Calculations on a dilute Hf solute in rock-salt ZrC (Fm-3m) with r²SCAN yield a heat of solution of Hf of -2.15 eV, a heat of solution of Hf at saturation of 0.03 eV and a change of volume by one atom of Hf of -1.2 Å³.

Calculations on Hf at infinite dilution in Cr3Si-type Nb3Si with r²SCAN yield a heat of solution of Hf of -0.53 eV, a heat of solution of Hf at saturation of -0.19 eV and a change of volume by one atom of Hf of 8.4 Å³.

With r²SCAN, we obtain for Hf at infinite dilution in Ta3AlC2 (P63/mmc) a heat of solution of Hf of -1.71 eV, a heat of solution of Hf at saturation of -0.01 eV and a change of volume by one atom of Hf of 2.1 Å³.

Calculations on Hf at infinite dilution in Zr2TaC2 (C2/c) with r²SCAN yield a heat of solution of Hf of -0.29 eV, a heat of solution of Hf at saturation of 0.05 eV and a change of volume by one atom of Hf of -1.0 Å³.